First-principles data

DFT (PBEsol) predicts that Ti₄AlC₂As in No. 187 has an average volume per atom of 13.3 A^3/atom.